Y2Ni3P [No. 69] / DFT (r2SCAN) / d_NN(Ni–P): 2.21 Å / d_NN(Y–Ni): 2.93 Å
ordered MnAs0.5P0.5 [No. 187] / DFT (r2SCAN) / d(log moment)/d(log volume): 0.97 / bulk modulus: 73.0 GPa
Hg3MnS4 [Pmn21] / r2SCAN+rVV10 / unsigned on-site spin magnetic moment (Mn, w/ SOC): 4.14 μ_B
NaAl(PO4)F [No. 15] / hybrid DFT (HSE06) / calculated E_gap: 7.75 eV
TlVCl2F [P4/mmm] / hybrid DFT (HSE06) / largest sphere-integrated V moment magnitude: 2.22 μ_B
DyCuGe [No. 186] / DFT (r2SCAN) / elastic modulus c11: 207 GPa / elastic modulus c12: 65.5 GPa / elastic modulus c13: 70.8 GPa / elastic modulus c33: 86.4 GPa / elastic modulus c44: 73.6 GPa
Ca6VO8 [No. 139] / r2SCAN+U / electron DOS mass m_de: 3.8 m₀ / conduction band effective density of states N_c at 300 K: 1.8e+20 cm⁻³ / CB1–CB2 separation within the CBM spin channel: 0.01 eV / energy of the opposite-spin conduction band minimum above the CBM: 0.65 eV / hole effective mass m_p*: 4.1 m₀ / density-of-states mass m_d* for holes: 2.4 m₀
SrIrGa3 [No. 63] / DFT (r2SCAN) / CIELAB lightness L*: 81 / redness (a*): 0.00 / color parameter b*: 7 / CIELAB chroma C*: 7
Y3Cu8Zn [No. 160] / DFT (r2SCAN) (remark: metallic, and in good metals electrons carry most of the heat) / B/G: 2.99 / longitudinal speed of sound: 4.41 km s⁻¹ / shear wave velocity: 2.12 km s⁻¹ / mean sound speed: 2.39 km s⁻¹ / Debye temperature (Θ_D): 283 K / minimum lattice thermal conductivity: 0.77 W/mK
La4RuAl [C2/c] / DFT (r2SCAN) / ΔH_f: -0.28 eV per atom
Li2CeSe2S [No. 65] / DFT (r2SCAN) / E above hull: 53 meV atom⁻¹ / atomization energy per atom: 4.19 eV per atom / crystallographic density D_x: 3.98 g/cm³
Ti3Cu4Al2 [P-3m1] / DFT (r2SCAN) / total magnetic moment per atom: 0.00 μB/atom
mullite-type PbAlO(BO3) / DFT (r2SCAN) / ΔH_f: -2.53 eV per atom
NaYb2TaO6 [No. 31] / DFT (r2SCAN) / total magnetic moment per atom: 0.20 μB/atom
K3Sm2DyS6 [C2/m] / r2SCAN+rVV10 / electron effective mass m_e* along the b direction: 0.50 m₀ / m_e* along a: 0.50 m₀ / m_e* (⊥ ab): 0.72 m₀
La2Pd4Zn5 [No. 69] / DFT (r2SCAN) / ρλ along the worst axis: 25.8 ×10⁻¹⁶ Ω m²
Rh9Ir2Pt [No. 123], 193Ir Mössbauer effect / DFT (r2SCAN) / isomer shift (IS) at the Ir site relative to Ir metal: 0.71 mm/s
KPH4 [No. 63] / DFT (r2SCAN) / conduction-band effective mass: 0.75 m₀
Ca5Ir2Zn5 [C2/m] / DFT (r2SCAN) / ε_2^inter(0.5 eV): 83 / ε_2^inter(0.75 eV): 48 / ε_2^inter(1 eV): 30 / ε_2^inter(1.25 eV): 20 / ε_2^inter(1.5 eV): 15 / ε_2^inter(2 eV): 11
Ca3RhPd [No. 69] / DFT (r2SCAN) / principal EFG component V_zz at the Rh site: -11.3 ×10²¹ V/m² / Rh quadrupolar asymmetry parameter η_Q: 0.63 / principal EFG component V_zz at the Pd site: 4.75 ×10²¹ V/m² / Pd quadrupolar asymmetry parameter η_Q: 0.92 / unsigned quadrupole coupling constant (QCC) of Pd: 75.8 MHz / highest pure quadrupole resonance frequency of palladium: 20.3 MHz
Zr2Ni3As3 [No. 62] / DFT (r2SCAN) / ρλ along the worst axis: 28.6 ×10⁻¹⁶ Ω m²
KCaPuBr6 [No. 163] / r2SCAN+U / ΔH_f: -2.11 eV per atom
Mg2ZnAl2 [C2/c] / DFT (r2SCAN) / CIELAB lightness L*: 91 / redness (a*): 0.00 / color parameter b*: -1 / CIELAB chroma C*: 1
Sn5O2(PO4)2 [No. 2] / hybrid DFT (HSE06) / calculated E_gap: 3.54 eV